DFT results

| compound | case | functional | remark | result |
|---|---|---|---|---|
| Ga vacancy near the interface of SiO2 on the polar faces of GaN | 1.2 Å into the GaN from interface 2, the N face, (000-1), of GaN against SiO2, at a site bonded to 4 N | HSE06 | one site in one model; one charge is only metastable; includes a wider rearrangement of the stack; not converged with the cell's size; this method missed its lab check; includes rebonding | trap energy E_T − E_v in GaN band-edge reference, vertical transition +4 → +3 0.55 eV; ionic relaxation energy in charge state +3 after a vertical transition from charge state +4 1.04 eV; ΔQ = (Σ m_i ΔR_i²)^½ between charge states +4 and +3 11.4 amu^½ Å |
| a Ga vacancy near the interface of pseudomorphic Al0.5Ga0.5N on GaN(0001) | 1.6 Å into the Al0.5Ga0.5N from interface 1, the Ga face, (0001), of GaN against Al0.5Ga0.5N, at a site bonded to 4 N | HSE06 | one site in one model; a metastable level; a broken-symmetry spin state; this method missed its lab check | trap energy E_T − E_v in GaN band-edge reference, vertical transition +1 → 0 1.00 eV; ionic relaxation energy in charge state 0 after a vertical transition from charge state +1 0.37 eV; trap energy E_T − E_v in GaN band-edge reference, vertical transition 0 → +1 0.26 eV; ionic relaxation energy in charge state +1 after a vertical transition from charge state 0 0.37 eV; ΔQ = (Σ m_i ΔR_i²)^½ between charge states +1 and 0 1.4 amu^½ Å |
| N vacancy in the near-interface region of Si3N4 on polar-face GaN | 1.8 Å into the amorphous Si3N4 from interface 2, the N face, (000-1), of GaN against Si3N4, at a site bonded to 3 Si | HSE06 | one site in one model; this method missed its lab check | trap energy E_T − E_v in GaN band-edge reference, vertical transition +3 → +2 2.40 eV; ionic relaxation energy in charge state +2 after a vertical transition from charge state +3 1.36 eV; trap energy E_T − E_v in GaN band-edge reference, vertical transition +2 → +3 0.04 eV; ionic relaxation energy in charge state +3 after a vertical transition from charge state +2 1.00 eV; ΔQ = (Σ m_i ΔR_i²)^½ between charge states +3 and +2 2.1 amu^½ Å |
| missing N atom near the interface of an Al2SiO5 film on GaN(0001) | 1.5 Å into the GaN from interface 1, the Ga face, (0001), of GaN against Al2SiO5, at a site bonded to 4 Ga | HSE06 | one site in one model; a metastable level; the defect moves or rebonds away from this site; includes a wider rearrangement of the stack; not converged with the cell's size; this method missed its lab check; includes rebonding | trap energy E_T − E_v in GaN band-edge reference, vertical transition +2 → +3 1.07 eV; ionic relaxation energy in charge state +3 after a vertical transition from charge state +2 1.62 eV; ΔQ = (Σ m_i ΔR_i²)^½ between charge states +3 and +2 6.9 amu^½ Å |